Compound  Symmetry  Functional  Magnetization M [μB/atom]
Hf4Ni3P8  P-4m2  r2SCAN  0.00